DFT results

- Ta5Mo (P4/mmm): HSE12+SOC density of states within about 0.2 eV of the Fermi energy 0.866 states/eV per atom
- D022-TiGa3: r²SCAN density of states within about 0.2 eV of the Fermi energy 0.336 states/eV per atom, average Fermi velocity 5.993 10⁵ m/s
- RuAu3 (P-6m2): r²SCAN (remark: doubtful: the run may have ended in a false, metastable or unconverged electronic or spin state) density of states within about 0.2 eV of the Fermi energy 1.117 states/eV per atom, average Fermi velocity 3.520 10⁵ m/s, largest atomic spin magnetic moment 0.005 μ_B
- CuCoZnGa (F-43m): r²SCAN density of states within about 0.2 eV of the Fermi energy 0.242 states/eV per atom, average Fermi velocity 8.579 10⁵ m/s, spin polarisation of the electronic states near the Fermi level -1.94 %, largest atomic spin magnetic moment 1.466 μ_B
- SrAu2GaSn (Imm2): r²SCAN density of states within about 0.2 eV of the Fermi energy 0.444 states/eV per atom
- AlB2-type VB2 (P6/mmm): rSCAN density of states within about 0.2 eV of the Fermi energy 0.387 states/eV per atom, average Fermi velocity 5.157 10⁵ m/s
- Zr4PdAg (Cmmm): AM05 density of states within about 0.2 eV of the Fermi energy 0.554 states/eV per atom
- Zr3TaN (Pm-3m): LDA (VWN) density of states within about 0.2 eV of the Fermi energy 0.620 states/eV per atom